{"compound": "amorphous SrTiO3", "system": "reaction Sr-O + NH3 → Sr-NH2 + H-O of one molecule with one Sr-O bond, at one 2.5 Å bond picked as typical, with the attacked Sr bonded to 8 O, and the leaving O to 1 Ti and 3 Sr at angles of 94°, 106° and 114° to the bond", "method": "transition-state theory on r2SCAN+rVV10", "remark": "not checked against measurements; a learned potential made the glass; other bonds change too; no tunnelling or back reaction", "log₁₀(k0/s⁻¹) at 25 °C, with the zero-point term absorbed into the prefactor k0": 14.6, "log₁₀(k0/s⁻¹) at 400 °C, with the zero-point term absorbed into the prefactor k0": 14.1, "log₁₀(k0/s⁻¹) at 900 °C, with the zero-point term absorbed into the prefactor k0": 14.0}
{"compound": "diamond cubic Si", "space_group": "Fd3̄m", "system": "pair made of an Au substitutional and a Ge substitutional, charge state +1, S = 1, approximately Cs symmetry", "method": "PBEsol on HSE06 geometries", "remark": "the ground state is unsure", "net spin magnetization summed over all Au sites [electrons]": 0.29, "net spin magnetization summed over all Ge sites [electrons]": 0.04, "net spin magnetization summed over all Si sites [electrons]": 1.67}
{"compound": "lone B ad-atom on Au(100)", "method": "transition-state theory on PBEsol", "remark": "the same calculation in r2SCAN+rVV10 missed its lab check on barriers; the saddle lies beneath the surface; the prefactor is assumed, and may be tenfold off", "k_hop per path along the easiest direction (T = 25 °C) [s⁻¹]": 0.0016, "k_hop per path along the easiest direction (T = 100 °C) [s⁻¹]": 2.7, "k_hop per path along the easiest direction (T = 250 °C) [s⁻¹]": 14000, "k_hop per path along the easiest direction (T = 400 °C) [s⁻¹]": 1.7e+06}
{"compound": "SiH4 adsorbed on Ni-terminated δ-Ni2Si(100) (axes b < a < c) precovered with 5.7 CO per nm²", "system": "1.05 nm² cell", "method": "r2SCAN+rVV10//rev-vdW-DF2", "remark": "the same calculation in rev-vdW-DF2 missed its lab check on clean surfaces; the layer rearranges into a higher form than its reference, and a lower one may exist; it may split as it lands", "adsorption energy, with more negative values meaning stronger binding [eV]": -1.56, "weakening of adsorption relative to the clean surface (positive if weaker) [eV]": 0.45}
{"compound": "the reaction Co(acac)2* → Co(CH3C(O)CHC(CH2)O)(acac)* + H* on Si-terminated CoSi2(111) precovered with 2.7 acac per nm²", "system": "1.49 nm² cell, acac: acetylacetonate", "method": "harmonic transition-state theory on r2SCAN+rVV10//rev-vdW-DF2", "remark": "the same calculation in rev-vdW-DF2 missed its lab check on clean surfaces' barriers; an adsorbed state may be short-lived; the barrier may be far too high, as the path may not begin at the reactant's lowest pose; the surface itself rearranges; the layer rearranges into a higher form than its reference, and a lower one may exist; the search may have missed a lower arrangement of the layer; may be too fast, as any rise to the separated fragments isn't counted; may be bound too weakly, as this method favours another spin", "log10 kf(200 °C) in s⁻¹": -5.9, "log10 kf(300 °C) in s⁻¹": -2.6, "log10 kf(400 °C) in s⁻¹": -0.4}
{"compound": "α-cristobalite SiO2(101) with 4.9 Si-H per nm²", "system": "surface Si atom (bonded to 3 O, and to O of the adsorbate; 0.5 Å below the adsorbate-free surface's top heavy atom) beside reacted acetylacetone (enol) (turned into C5H9O2 (with H from the slab, on Si)), coverage 0.61 per nm²", "method": "r2SCAN on r2SCAN+rVV10 geometries", "remark": "other products may be lower", "Bader charge on Si in the ground state [e]": 3.23, "q_Bader(Si) with the core hole (hole charge included) [e]": 3.49}
{"compound": "SiMe2(NMe2)2 adsorbed on 4H-SiC(0001), with one H on each top Si atom", "system": "non-dissociative adsorption, θ = 1.02 nm⁻²", "method": "HSE06-D3//r2SCAN+rVV10", "remark": "not checked against measurements", "Ead (negative values indicate attraction to the surface) [eV]": -0.54}
{"compound": "reaction Ru(tmm)(CO)3* → Ru(tmm)(CO)2* + CO* on Ru(10-15) precovered with 11.8 H per nm²", "system": "1.69 nm² cell, tmm: trimethylenemethane", "method": "harmonic transition-state theory on rev-vdW-DF2", "remark": "this method missed its lab check on clean surfaces' barriers; a ligand is bound by another atom than usual; may be too fast, as any rise to the separated fragments isn't counted", "log10 kf(200 °C) in s⁻¹": 12.5, "log10 kf(300 °C) in s⁻¹": 12.5, "log10 kf(400 °C) in s⁻¹": 12.6}
{"compound": "amorphous In-Zn oxide (In:Zn = 2:1)", "system": "O atom (bonded to 4 In; to 3 In and 1 Zn without the defect; 3.45 Å from the defect) at an O vacancy holding one H (charge -1; as H on metal; the missing O was bonded to 2 In and 1 Zn; nearest metals In at 1.4 Å, In at 2.0 Å, Zn at 3.1 Å, Zn at 3.2 Å and In at 3.7 Å)", "method": "HSE06 on r2SCAN geometries", "remark": "such values missed their lab check; a learned potential made the glass; metals trap two of the electrons, and in HSE06 such forms are almost never as stable as charge +1; includes a lasting rearrangement of the glass; the sign means little, as η is near 1", "¹⁷O quadrupole coupling constant (C_Q) [MHz]": -2.39}
{"compound": "non-crystalline In–Ga–Zn oxide with [In]:[Ga]:[Zn] = 1:1:4", "system": "Zn atom (bonded to 4 O at 1.94 to 2.08 Å), defect-free quenched configuration #5", "method": "r2SCAN meta-GGA", "remark": "such values missed their lab check; a learned potential made the glass", "⁶⁷Zn NMR quadrupolar coupling parameter C_Q [MHz]": 36.1, "EFG tensor asymmetry": 0.14}
{"compound": "hydroxylated anatase TiO2(001), with 4.7 terminal OH per nm²", "system": "Cl atom (bonded to Zr) of intact adsorbed ZrCl4, coverage 0.78 per nm²", "method": "HSE06 ΔSCF on r2SCAN+rVV10 geometries", "remark": "not checked against measurements; the real surface's full reconstruction is left out", "ΔBE(Cl 2p3/2) vs. Cl bonded to Zr in ZrCl₄(g) [eV]": -2.78}
{"compound": "SiBr₃N(CH₃)₂(ads) → N(CH₃)₂(ads) + SiBr₃(ads) on Mo/Si-terminated t-MoSi₂(110)", "method": "r2SCAN+rVV10//rev-vdW-DF2", "remark": "the same calculation in rev-vdW-DF2 missed its lab check; only an estimate, as no saddle converged", "Ea,app (from the gas-phase reactant) [eV]": -0.96}